Computed values

| Crystal | Space group | Method | Result |
|---|---|---|---|
| ordered PbHf$_{0.5}$Ti$_{0.5}$O$_3$ | P4mm, #99 | DFT (PBE) | calculated E$_g$ (direct) 2.176 eV |
| NiW$_2$ | Fm-3m, #225 | DFT (PBEsol) | electronic DOS in a window of about ±0.2 eV centered on the Fermi energy 1.210 states/eV per atom; average v$_F$ 3.925 10⁵ m/s |